Calculations on the P2Rb3S8Sm (001) surface (space group P21, #4) (terminated by Rb over S) with r2SCAN+rVV10 yield an E_surf of 0.23 J/m2.
With r2SCAN, we obtain for the (111) surface of Ca3ZnO4 (space group P4/mmm) (ending in half a plane of CaO over CaO and ZnO, from the bulk band edges) a valence band maximum below the vacuum level of 4.25 eV.